DFT results

## gas-phase dissociative ionization e⁻ + n-C4F9 → C2F5⁺ + C2F4 + 2 e⁻, parent molecule: nonafluorobutyl radical
PBE0-D3(BJ)//ωB97X-D3(BJ) results
remark: not checked against measurements
thermochemical threshold energy at 0 K: 10.77 eV

## gas-phase dissociative ionization e⁻ + GeMe4 → GeMe3⁺ + CH3 + 2 e⁻
ωB97M-V//ωB97X-D3(BJ) results
remark: not checked against measurements
thermochemical threshold energy at 0 K: 9.68 eV

## gas-phase dissociative ionization e⁻ + Sn(hmds) → Sn⁺ + hmds + 2 e⁻, hmds: bis(trimethylsilyl)amido
PBE0-D3(BJ)//ωB97X-D3(BJ) results
remark: not checked against measurements
thermochemical threshold energy at 0 K: 10.34 eV

## electron-attachment-induced fragmentation of vapor-phase GeF2Br2 into GeF2Br⁻ and neutral Br
ωB97M-V//ωB97X-D3(BJ) results
remark: not checked against measurements
thermochemical threshold energy at 0 K: -0.68 eV

## gas-phase dissociative electron attachment e⁻ + TaCl3(NEtMe) → TaCl2(NEtMe) + Cl⁻
r²SCAN-D4//ωB97X-D3(BJ) results
remark: not checked against measurements; a ground state's spin is unsure
thermochemical threshold energy at 0 K: 1.15 eV

## dissociative ionization of gaseous IrO2H2 into IrO2H + H⁺ + 2 e⁻ by electron impact
ωB97M-V//ωB97X-D3(BJ) results
remark: not checked against measurements
thermochemical threshold energy at 0 K: 15.30 eV

## the gas-phase ion-pair formation e⁻ + SiMe(OMe)2 → SiMe(OMe)⁺ + OCH3⁻ + e⁻
B2GP-PLYP-D3(BJ)//ωB97X-D3(BJ) results
remark: not checked against measurements
thermochemical threshold energy at 0 K: 9.67 eV

## gas-phase dissociative ionization e⁻ + TiCpMe → TiCp⁺ + CH3 + 2 e⁻
B2GP-PLYP-D3(BJ)//ωB97X-D3(BJ) results
remark: not checked against measurements
thermochemical threshold energy at 0 K: 8.47 eV

## gas-phase dissociative ionization e⁻ + Et2S → CH3CH2S + C2H5⁺ + 2 e⁻, parent molecule: diethyl sulfide
r²SCAN-D4//ωB97X-D3(BJ) results
remark: not checked against measurements
thermochemical threshold energy at 0 K: 11.05 eV

## Si(NSi2H6) + H⁻ channel of DEA to gaseous SiH(NSi2H6)
B2GP-PLYP-D3(BJ)//ωB97X-D3(BJ) results
remark: not checked against measurements
thermochemical threshold energy at 0 K: 2.60 eV

## dissociative ionization of gaseous CH2F2 into CH2F + F⁺ + 2 e⁻ by electron impact
CCSD(T)//ωB97X-D3(BJ) results
thermochemical threshold energy at 0 K: 22.40 eV

## the gas-phase dissociative electron attachment e⁻ + Sn(NEtMe) → Sn⁻ + NEtMe
PBE0-D3(BJ)//ωB97X-D3(BJ) results
remark: not checked against measurements
thermochemical threshold energy at 0 K: 1.17 eV

## gas-phase dissociative electron attachment e⁻ + AlMe2(iPr) → AlMe2 + iPr⁻
r²SCAN-D4//ωB97X-D3(BJ) results
remark: not checked against measurements
thermochemical threshold energy at 0 K: 3.15 eV

## gas-phase electron-impact dissociative ionization e + WF3(NH2) → WF2(NH2)⁺ + F + 2e
B2GP-PLYP-D3(BJ)//ωB97X-D3(BJ) results
remark: not checked against measurements; a ground state's spin is unsure
thermochemical threshold energy at 0 K: 12.97 eV

## AlH⁻ + NiPr2 channel of dissociative attachment to AlH(NiPr2) in the gas phase
ωB97M-V//ωB97X-D3(BJ) results
remark: not checked against measurements
thermochemical threshold energy at 0 K: 2.19 eV

## gas-phase dissociative ionization e⁻ + PMe2(iPr) → PMe2 + iPr⁺ + 2 e⁻
ωB97M-V//ωB97X-D3(BJ) results
remark: not checked against measurements
thermochemical threshold energy at 0 K: 10.17 eV